orthorhombic NiTiSi(2 1 0) slab in Pnma, without spin polarization by DFT-r2SCAN -> surface energy 2.2 J/m²
K2NH2(1 1 1) slab in C2 by r2SCAN+rVV10 -> surface energy 0.1 J/m²
CuAs in P63/mmc, (10-11) surface by DFT-r2SCAN -> surface energy 0.6 J/m²
PbHf(0 0 1) slab in P4/nmm by DFT-PBEsol -> surface energy 0.1 J/m²
Ba2C3(1 1 0) slab in Pnnm by DFT-r2SCAN -> surface energy 0.5 J/m²
Nb5Ge3B in I4/mcm, (213) surface by DFT-r2SCAN -> surface energy 1.5 J/m²
InAgSeS(1 0 2) slab in I212121 by r2SCAN+rVV10 -> surface energy 0.5 J/m²
Ta2La2C3(1 0 -1) slab in C2/m by DFT-r2SCAN -> surface energy 1.4 J/m²